Calculated properties

- CO2 (P6222): mBJ (remark: doubtful) harmonic average of the effective mass of holes over crystal directions 2.401 m_e
- Ti$_2$SnPbO$_6$ (P4/mmm): GGA-PBEsol harmonic average of the effective mass of holes over crystal directions 0.387 m_e
- ordered Sn$_{0.2}$Si$_{0.3}$Ge$_{0.5}$ (C2): PW91+SOC harmonic average of the effective mass of holes over crystal directions 0.080 m_e
- Pb2TiSnO6 (P4mm), +3.6% biaxial strain in the (110) plane: GGA-PBEsol harmonic average of the effective mass of holes over crystal directions 0.672 m_e, strain energy per atom 21.15 meV/atom, half-trace of the in-plane stress tensor (compression negative) 7.009 GPa
- ordered Zr$_{0.25}$Hf$_{0.75}$O$_2$ (Cm): LDA (remark: doubtful) harmonic average of the effective mass of holes over crystal directions 1.104 m_e
- MgGeO$_3$ (magnesium metagermanate) (I4/mcm): GGA-PBE (remark: doubtful) harmonic average of the effective mass of holes over crystal directions 2.059 m_e
- C (carbon) (Ia-3), (110) in-plane biaxial strain of +2.4%, no out-of-plane cell relaxation: rSCAN harmonic average of the effective mass of holes over crystal directions 0.468 m_e; vs experiment: unstrained C (diamond, Fd-3m): hole mass 0.75 m_e (300 K, density-of-states)
- InGe$_2$SbS$_5$, 2D form, biaxially strained in plane by +3.6%: r²SCAN (remark: doubtful) harmonic average of the effective mass of holes over crystal directions 0.538 m_e